Calculations on W2B2C (space group Imm2) with PET-MAD-S 1.6 (machine-learned potential) (remark: doubtful: the cell and its end members may not have kept one structure) yield an energy of mixing ΔE_mix (reference states: W2B3 and W2C3, both in space group Imm2) of 225.5 meV/atom. Calculations on W2BC2 (space group Imm2) with PET-MAD-S 1.6 (machine-learned potential) (remark: doubtful: the cell and its end members may not have kept one structure) yield an energy of mixing ΔE_mix (reference states: W2B3 and W2C3, both in space group Imm2) of 8.554 meV/atom.